Simulation summary

We ran r2SCAN meta-GGA on the titanium niobium vanadium boride TiNb2V2B6 (Cmmm) and found that its unscreened plasma energy of free electrons is 3.60 eV, its least unscreened plasma energy over polarisations is 3.34 eV, its lowest plasmon is 22.72 eV, its sunlight absorbed by an opaque piece is 43 %, its daylight through a 10 nm film is 24 % and its width of hyperbolic range is 0.00 eV. When the rubidium plutonium tantalum oxide Rb2PuTa2O7 (I4/mmm) is calculated with r2SCAN+U, the electrons per atom (filled shells, Rb 4p) is 5.9, the band centre from the Fermi level (filled shells, Rb 4p) is -13.12 eV, the electrons per atom (filled shells, Pu 6d) is 0.9, the band centre from the Fermi level (filled shells, Pu 6d) is -6.59 eV, the electrons per atom (filled shells, Pu 5f) is 5.5 and the band centre from the Fermi level (filled shells, Pu 5f) is -1.56 eV. We ran r2SCAN+rVV10 on C8H3NOS2 (P2_1/c) and found that its electron mass (at 20° from a) is 4.3 m_e, its electron mass (at 20° from the normal to the ab plane) is 5.4 m_e and its electron mass (along b) is 7.0 m_e. We ran r2SCAN meta-GGA on the strontium magnesium zinc silicide Sr2MgZn4Si3 (P-4m2) and found that its mean Bader basin volume (Sr) is 18.5 Å³, its mean Bader basin volume (Mg) is 7.3 Å³, its mean Bader basin volume (Zn) is 19.5 Å³ and its mean Bader basin volume (Si) is 25.0 Å³. When the sodium terbium erbium telluride Na3TbEr2Te6 (C2/m) is calculated with r2SCAN+rVV10 (remark: 4f levels left out), the energy above hull is 0.0 meV/atom, the density is 5.98 g/cm³ and the formation energy with spin-orbit coupling is -1.545 eV/atom. We ran r2SCAN meta-GGA on the calcium palladium platinum boride CaPd2PtB (P4/mmm) and found that its states at the Fermi level is 0.56 per eV per atom. We ran r2SCAN+rVV10 on LaCmPo6 (Amm2) and found that its states at the Fermi level per eV per atom of its element (La 5d) is 0.045, its states at the Fermi level per eV per atom of its element (La 4f) is 0.035, its states at the Fermi level per eV per atom of its element (Cm 6d) is 0.047, its states at the Fermi level per eV per atom of its element (Cm 5f) is 0.047 and its states at the Fermi level per eV per atom of its element (Po 6p) is 0.27. We ran r2SCAN meta-GGA on intermetallic Y6AgGa5 (Cmmm) and found that its electrons per atom (filled shells, Ga 4p) is 2.3 and its band centre from the Fermi level (filled shells, Ga 4p) is -1.98 eV. We ran r2SCAN+U+rVV10 on TlMnGe2Cl8 (P-1) and found that its electron mass (at 9° from a) is 23 m_e and its electron mass (at 5° from [111]) is 34 m_e. When Hg3Te2Se (Imm2) is calculated with r2SCAN+rVV10, the interband ε2 (0.5 eV) is 4.5, the interband ε2 (0.75 eV) is 4.4, the interband ε2 (1 eV) is 4.5, the interband ε2 (1.25 eV) is 4.9, the interband ε2 (1.5 eV) is 5.9 and the interband ε2 (2 eV) is 12. We ran r2SCAN meta-GGA on intermetallic Sc6AuGa3 (P2_1/m) and found that its mean Bader basin volume (Sc) is 13.0 Å³, its mean Bader basin volume (Au) is 35.4 Å³ and its mean Bader basin volume (Ga) is 29.8 Å³. When the manganese iron iodide MnFe2I8 (C2/m) is calculated with r2SCAN+U+rVV10, the hole mass (at 14° from [10−1]) is 4.2 m_e, the hole mass (along b) is 5.2 m_e and the hole mass (at 26° from [101]) is 7.6 m_e.